6-layer WS$_2$ with stacking sequence AbA-BcB-AbA-BcB-CaC-AbA, sites lettered from the bottom, anions in capitals by HSE06 on r2SCAN+rVV10 geometries (remark: not checked against measurements) → avg. ESP at layer 2 atoms minus avg. ESP at layer 1 atoms (bottom-up numbering) -41.1 mV, avg. ESP at layer 3 atoms minus avg. ESP at layer 2 atoms (bottom-up numbering) 49.0 mV, avg. ESP at layer 4 atoms minus avg. ESP at layer 3 atoms (bottom-up numbering) -49.4 mV, avg. ESP at layer 5 atoms minus avg. ESP at layer 4 atoms (bottom-up numbering) -49.8 mV, avg. ESP at layer 6 atoms minus avg. ESP at layer 5 atoms (bottom-up numbering) -54.4 mV